Simulation summary

At the PBE+U level, NaLi2FeO3 (P42/mnm) shows a V/N of 11.7 Å³ per atom.